First-principles data

rVV10 gives orthorhombic C₆H₄FN₃ (Fdd2, No. 43) a density of 1.564 g/cm³, a mean distance to the nearest neighbour of 1.202 Å, a lattice constant a of 14.08 Å, a lattice constant b of 22.38 Å, a lattice constant c of 7.390 Å and a mean distance from the F site to its first shell of neighbours of 1.386 Å. r²SCAN predicts that RuIn2 (P4/mmm) has a density of 8.694 g/cm³, a mean distance to the nearest neighbour of 2.739 Å, a lattice constant a of 4.554 Å, a lattice constant c of 3.045 Å and a mean distance from the In site to its 15 nearest neighbours of 3.473 Å. In the lab, MgCl2 (chloromagnesite, R-3m) shows a density of 2.325 g/cm³. r²SCAN gives cubic anhydrous magnesium chloride (Fm3̄m, No. 225) a density of 2.507 g/cm³, a mean distance to the nearest neighbour of 2.736 Å, a lattice constant a of 6.318 Å and a mean distance from the Cl site to its 4 nearest neighbours of 2.736 Å. r²SCAN gives trigonal C2 Ge1 Pb1 (P3m1, No. 156) a density of 8.184 g/cm³, a mean distance to the nearest neighbour of 2.009 Å, a lattice constant a of 3.297 Å, a lattice constant c of 26.19 Å and a mean distance from the Pb site to its first shell of neighbours of 2.227 Å.